First-principles data

- NbWS2Se2 in P-6m2, W_{Nb} (q = 0), vs. pure elements, 24 atoms/cell: PBE+D3(BJ) formation energy 0.68 eV
- CdV2O6 (cadmium metavanadate) in C2/m, (010) face, 5.4 Å thick: SCAN electron affinity 4.98 eV